DFT results

PET-OMAD-S (machine-learned potential) gives trigonal KAu₃NI (P3m1, no. 156) a C44 of 8.51 GPa. GGA-PBEsol gives a 2D sheet of TiPt₂S₂Se₄ (remark: doubtful) an ionization energy of 5.47 eV. PBEsol+D3 gives SnSSe (P3m1) an orientationally averaged effective hole mass (harmonic average) of 0.578 mₑ. GGA-PBE predicts that orthorhombic K₂CuAs (Cmcm, no. 63) has a theoretical energy band gap of 1.01 eV. GGA-PBEsol predicts that monoclinic CoNiAl₂ (P2₁, no. 4) (-1% uniaxial strain parallel to [100]) has a mean density of states in a window of roughly ±0.2 eV centred on E_F of 0.761 states/eV per atom, a strain energy E_s of 0.825 meV per atom and a uniaxial normal stress (compression negative) of -2.345 GPa. rev-vdW-DF2 gives orthorhombic Li₂ClI (Amm2, no. 38) (using the In₂ClI cell parameters) an average nearest-neighbor distance ⟨d_NN⟩ of 2.476 Å and a Li-site bond distance averaged over the first neighbor shell of 3.404 Å. PBE+D3(BJ) predicts that monoclinic InSe (C2/m) (+0.75% biaxial strain in the (010) plane) has a lowest optical-branch frequency at the BZ center (negative for an imaginary mode) of 51.81 cm-1. HSE06@PBE predicts that LuSi2TaO8 (I-4) has a theoretical direct gap E_g,dir of 5.529 eV. PET-OMAD-S (machine-learned potential) predicts that In4AlN5 (R3m) has a bulk modulus B of 140 GPa. GGA-PBEsol predicts that tetragonal PdTiGe (P4/nmm, no. 129) has a mean density of states in a window of roughly ±0.2 eV centred on E_F of 0.842 states/eV per atom. GGA-PBE predicts that SrCaO2 (R-3m) (-2.4% uniaxial strain along [0001]) has a unit-cell parameter a of 3.564 Å, a lattice parameter c of 16.99 Å, a density of 4.257 g/cm³, an average nearest-neighbor distance ⟨d_NN⟩ of 2.476 Å, a distance from calcium to the closest atom in its first coordination shell of 2.453 Å and a maximum first-shell bond length around calcium of 2.453 Å. GGA-PBE gives CdRuPAs (R3m) a ΔH_f of 0.06 eV per atom. GGA-PBE predicts that hexagonal titanium carbide (TiC) (P6₃/mmc, no. 194) has a mean density of states in a window of roughly ±0.2 eV centred on E_F of 0.125 states/eV per atom. GGA-PBE predicts that orthorhombic Lu₂CoNi₂B₆ (Cmmm, no. 65) has a magnetic moment of 0.00 Bohr magnetons per atom. GGA-PBE gives CdZnSe2 (P3m1) a C33 of 93.07 GPa, a C44 of 16.27 GPa, a ν_H of 0.330, a longitudinal sound velocity v_l (polycrystalline) of 3.778 km/s, a transverse acoustic velocity v_T in polycrystalline form of 1.901 km/s and an elastic-constant Debye temperature T_D of 211.9 K. PET-MAD-S 1.6 (machine-learned potential) gives trigonal In₃PAs₂ (P3m1, no. 156) a C44 of 22.32 GPa, a ν_H of 0.309, an empirical Vickers hardness estimate of 3.873 GPa, a longitudinal sound velocity v_l (polycrystalline) of 4.190 km/s, a transverse acoustic velocity v_T in polycrystalline form of 2.202 km/s and an elastic-constant Debye temperature T_D of 242.9 K.